(11-20)-oriented Nb4V2Mo3 surface (P-3m1, no. 164), 4.5 Å film | PBEsol | density of states within about 0.2 eV of the Fermi level: 1.514 states/eV per atom
(010)-oriented Sr2IrAuIn4 surface (Amm2, no. 38), 9.0 Å film | r2SCAN | density of states within about 0.2 eV of the Fermi level: 0.535 states/eV per atom
ScHfIr2 (I4/mmm, no. 139) | r2SCAN | density of states within about 0.2 eV of the Fermi level: 0.415 states/eV per atom | mean Fermi velocity: 5.750 10⁵ m/s
Ti6SnSb2, (10-10) slab, about 12 Å thick (on the ordered crystal's own axes), with Hf for the outermost Ti | PBEsol (remark: doubtful: the cells may be in different spin or electronic states, so their differences needn't come from the stated change) | density of states within about 0.2 eV of the Fermi level: 0.924 states/eV per atom
(100)-oriented Ba2O surface (P4/nmm, no. 129), 10.1 Å film | PBEsol (remark: doubtful) | density of states within about 0.2 eV of the Fermi level: 0.829 states/eV per atom
(100)-oriented Zr2Co2Au surface (P4/mbm, no. 127), 10.3 Å film | r2SCAN | density of states within about 0.2 eV of the Fermi level: 1.051 states/eV per atom
(10-10)-oriented TiPd7Cu4 surface (P-3m1, no. 164), 7.4 Å film | LDA | density of states within about 0.2 eV of the Fermi level: 0.546 states/eV per atom
AuZn5 (P21/m), (100) surface, 7.7 Å film | r2SCAN+SOC | density of states within about 0.2 eV of the Fermi level: 0.346 states/eV per atom
(001)-oriented RhPtPd4 surface (C2/m, no. 12), 4.2 Å film | HSE12 | density of states within about 0.2 eV of the Fermi level: 0.803 states/eV per atom
(101)-oriented Zr4AuGa surface (P4/mcc, no. 124), 8.4 Å film | BEEF-vdW | density of states within about 0.2 eV of the Fermi level: 1.109 states/eV per atom
Hf2ZnN (R-3m), (11-20) surface, 8.0 Å film | PBEsol | density of states within about 0.2 eV of the Fermi level: 0.588 states/eV per atom
Ir3Pt (P4/mmm) | r2SCAN+SOC | density of states within about 0.2 eV of the Fermi level: 1.000 states/eV per atom | mean Fermi velocity: 4.789 10⁵ m/s
TaNiP (Pnma), (010) surface, 5.3 Å film | HSE06 | density of states within about 0.2 eV of the Fermi level: 0.535 states/eV per atom
(110)-oriented Pt3Zn2 surface (P4/mmm, no. 123), 7.9 Å film | LDA | density of states within about 0.2 eV of the Fermi level: 0.549 states/eV per atom
TiRh5Ga4 (P4/mmm), (110) surface, 6.2 Å film | r2SCAN+SOC | density of states within about 0.2 eV of the Fermi level: 0.573 states/eV per atom
Ir3Rh, (0001) film, about 11 Å thick, with Zn for the outermost Ir | LDA (remark: doubtful) | density of states within about 0.2 eV of the Fermi level: 0.934 states/eV per atom
(110)-oriented MgZrRuRh surface (F-43m, no. 216), 4.5 Å film | PBEsol | density of states within about 0.2 eV of the Fermi level: 1.130 states/eV per atom
CaInN, (100) slab, about 11 Å thick (on the ordered crystal's own axes), with Ag for the outermost In | HSE06 | density of states within about 0.2 eV of the Fermi level: 0.421 states/eV per atom
Ru4RhAl5 (P4/m), (110) surface, 9.4 Å film | HISS | density of states within about 0.2 eV of the Fermi level: 0.389 states/eV per atom
Zr2SbP (P6_3/mmc, no. 194) | PBEsol | density of states within about 0.2 eV of the Fermi level: 0.242 states/eV per atom
YCuP, (11-20) slab, about 8 Å thick (on the ordered crystal's own axes) | HISS | density of states within about 0.2 eV of the Fermi level: 0.559 states/eV per atom
(11-20)-oriented SrNiCuSi surface (P-6m2, no. 187), 10.1 Å film | GAM | density of states within about 0.2 eV of the Fermi level: 0.659 states/eV per atom
SrLa4 (I4/mmm), (101) surface, 11.0 Å film | r2SCAN+D3(BJ)+SOC (remark: doubtful) | density of states within about 0.2 eV of the Fermi level: 1.737 states/eV per atom
Ca2Ni (Cmcm, no. 63) | HSE06 | density of states within about 0.2 eV of the Fermi level: 0.528 states/eV per atom
(11-20)-oriented La5As4Bi surface (R-3m, no. 166), 6.5 Å film | HSE06 | density of states within about 0.2 eV of the Fermi level: 0.396 states/eV per atom
(10-11)-oriented La2CuAl6Si4 surface (R-3m, no. 166), 7.2 Å film | PBEsol | density of states within about 0.2 eV of the Fermi level: 0.392 states/eV per atom
(001)-oriented ZrAg4 surface (Immm, no. 71), 7.3 Å film | HISS | density of states within about 0.2 eV of the Fermi level: 0.385 states/eV per atom
PtSbAs (P21/c), (001) surface, 9.4 Å film | LDA | density of states within about 0.2 eV of the Fermi level: 0.385 states/eV per atom
(100)-oriented Y5TeSe5 surface (C2/m, no. 12), 12.2 Å film | TM | density of states within about 0.2 eV of the Fermi level: 0.511 states/eV per atom
(10-10)-oriented Ni2Cu7 surface (P-31m, no. 162), 11.2 Å film | HSE06 | density of states within about 0.2 eV of the Fermi level: 0.399 states/eV per atom
(10-10)-oriented CoAl5 surface (P-3m1, no. 164), 4.9 Å film | r2SCAN | density of states within about 0.2 eV of the Fermi level: 0.524 states/eV per atom | largest spin moment on one atom: 1.272 μB
BaCuAlSi2 (I-4m2, no. 119) | vdW-DF3-opt1 | density of states within about 0.2 eV of the Fermi level: 0.245 states/eV per atom